formula & case & functional & remark & mean bond length in cation layer 1 (counted from the polarization's positive face) [Å] & mean bond length in cation layer 2 (counted from the polarization's positive face) [Å] & mean bond length in cation layer 3 (counted from the polarization's positive face) [Å] & mean bond length in cation layer 4 (counted from the polarization's positive face) [Å] & mean bond length in cation layer 5 (counted from the polarization's positive face) [Å] & mean bond length in cation layer 6 (counted from the polarization's positive face) [Å] \\
\hline
a free-standing (001) film of 7 cation layers cut from polar orthorhombic (Pca21) ZrO2 & polar axis c, bare, faces named by its polarization as cut & r2SCAN+rVV10 & not checked against measurements; the film left that phase as it relaxed, and what it became depends on the search & 2.049 & 2.103 & 2.133 & 2.136 & 2.135 & 2.127 \\